Computed values

DFT (r2SCAN) run on GdBiO3 (#148) finished: magnetic moment per atom = 0.0 μB/atom